Computed values

formula  space group  system  theory  remark  result
(11-20)-oriented rhombohedral Ru<sub>2</sub>Ir<sub>2</sub>Co surface  R3m, No. 160  film thickness 8.0 Å  PBEsol  -  mean nearest-neighbor separation 2.508 Å; height difference between the highest and lowest nuclei in the film 6.482 Å; minimum atomic pair distance r<sub>min</sub> 2.388 Å
(110)-oriented cubic RuPtZnAl surface  F-43m, No. 216  film thickness 8.5 Å  rev-vdW-DF2  -  E<sub>vac</sub> − E<sub>F</sub> 5.06 eV
D022 NbAl<sub>3</sub>  -  Rh incorporated on the Nb sublattice, 1 in every 9 substituted  OFR2  doubtful: it includes the strain energy of another functional's geometry  energy of substitution 0.42 eV
ordered In0.5Ga0.5AlBP3  #1  -  PBEsol  -  cell volume per atom 17.7 Å^3/atom
2H-NbS2  P63/mmc  Pd substituting for Nb, 1 in 8  rev-vdW-DF2  -  DOS near E<sub>F</sub> (about ±0.4 eV) 0.523 states/eV per atom
tetragonal Zr<sub>3</sub>TiVAg  I4/mmm, No. 139  -  LDA  -  DOS near E<sub>F</sub> (about ±0.4 eV) 1.356 states/eV per atom; maximum atom-resolved spin moment 0.000 μ_B
Sc5Sb3PSe  Cm  -  PET-OMat-S (machine-learned potential)  -  bulk modulus K 71 GPa
rhombohedral Rb<sub>5</sub>AgSb<sub>2</sub>  R-3m, No. 166  neutral missing Rb atom (next to 8 Rb and 6 Sb), 32-atom supercell  r2SCAN  -  net spin magnetization integrated over the cell 0.998 μ_B; maximum atom-resolved spin moment 0.051 μ_B
hexagonal TaNbCN  P6<sub>3</sub>mc, No. 186  neutral missing N atom, 32-atom supercell  PBEsol  -  DOS near E<sub>F</sub> (about ±0.4 eV) 0.313 states/eV per atom
tetragonal Sn<sub>6</sub>Ge<sub>2</sub>Te<sub>3</sub>Se<sub>5</sub>  I4/mmm, No. 139  -  SG4  -  E<sub>form</sub> -0.32 eV/atom
(110)-oriented cubic TaFeRhZn surface  F-43m, No. 216  film thickness 10.6 Å  r2SCAN  -  surface energy 2.19 J/m²
(110)-oriented cubic MgHfCuZn surface  F-43m, No. 216  film thickness 9.0 Å  r2SCAN+SOC  -  E<sub>vac</sub> − E<sub>F</sub> 4.24 eV
orthorhombic Cu<sub>2</sub>GaAlO<sub>4</sub>  Pmma, No. 51  neutral antisite Cu on the Ga sublattice, 32-atom supercell  r2SCAN  -  mean radial displacement of the defect's first coordination shell (positive outward) 0.028 Å; maximum change in position of a host atom 0.035 Å
(0001)-oriented rhombohedral MgPd<sub>4</sub>Sn<sub>2</sub> surface  R-3m, No. 166  film thickness 21.7 Å  r2SCAN+SOC  -  E<sub>vac</sub> − E<sub>F</sub> 4.34 eV
(100)-oriented tetragonal In<sub>3</sub>NSb<sub>2</sub> surface  I-4m2, No. 119  film thickness 8.4 Å  r2SCAN+D3(BJ)-ATM  -  surface energy 0.40 J/m²
BaAg3In4  P4/mmm  Al substituting for In, 12.5% Al  HSE12s  -  DOS near E<sub>F</sub> (about ±0.4 eV) 0.428 states/eV per atom
rhombohedral ZrP  R3m, No. 160  neutral Zr self-interstitial, supercell of 28 atoms, under phosphorus-rich conditions  PBEsol  -  formation energy E<sub>f</sub> 6.67 eV
cubic ZrRhAs  F-43m, No. 216  neutral Rh self-interstitial, pure-element reservoirs, 24-atom supercell  HSE06  doubtful: it includes the strain energy of another functional's geometry  formation energy E<sub>f</sub> 1.74 eV
rhombohedral Ti<sub>7</sub>TaC<sub>4</sub>  R3m, No. 160  neutral interstitial N atom, 24-atom supercell  r2SCAN  -  DOS near E<sub>F</sub> (about ±0.4 eV) 0.470 states/eV per atom
Pb3Sn2S3Se2  I4mm  (100) surface, 8.4 Å film  r2SCAN  -  IP 4.60 eV
gamma′-Ni3Al  Pm-3m  Pb substituting for Ni, 16.7% Pb  PBEsol+DMFT  -  largest persistent d-electron local moment in the paramagnet 0.095 μ_B; highest instantaneous on-site magnetic moment of the d electrons 0.999 μ_B
monoclinic Ga<sub>3</sub>P<sub>2</sub>As  C2/m, No. 12  neutral missing P atom (next to 1 As and 3 Ga), pure-element reservoirs, 36-atom supercell  r2SCAN  -  formation energy E<sub>f</sub> 2.67 eV
triclinic Zn<sub>5</sub>CdB<sub>2</sub>P<sub>2</sub>O<sub>14</sub>  P1, No. 1  -  HSE06  -  calculated energy band gap 4.96 eV
Ga4NAsPSb  C2  -  HSEsol  doubtful: it includes the strain energy of another functional's geometry  formation energy referenced to the I-42m phases of Ga<sub>4</sub>NAs<sub>2</sub>Sb and Ga<sub>4</sub>NP<sub>2</sub>Sb -0.776 meV per atom